formula  symmetry  case  functional  d(In–P) of the most stretched bond at shear strain γ = 38.5% [Å]  d(In–P) of the most stretched bond at shear strain γ = 42% [Å]  d(In–P) of the most stretched bond at shear strain γ = 45.5% [Å]
InP  F-43m  ordered alloy with Ga substituting for 1 of 4 In atoms, cell formula In3GaP4, SG P-43m, charge 0, shear plane (111), shear direction [11-2], other σij = 0  r²SCAN  2.661  2.687  2.731